DFT results

*HCOOH → *COOH + *H on CO*-precovered Ru(10-15), 8.9 CO* nm⁻², 1.35 nm² surface supercell | RPBE//rev-vdW-DF2 (remark: the barrier may be too high, as the path starts above the reactants' lowest state; the layer rearranges into a higher form than its reference, and a lower one may exist; the search may have missed a lower arrangement of the layer; any barrier to entering the layer is left out) | energy of the transition state relative to the gas-phase reactant: 1.00 eV
rock-salt GaN co-doped with 2.08 at.% Li and 4.17 at.% Ti (cation basis), fully relaxed Ga45Ti2LiN48 supercell, one special quasi-random structure | r2SCAN+rVV10 (remark: not checked against measurements) | lattice constant a: 4.213 Å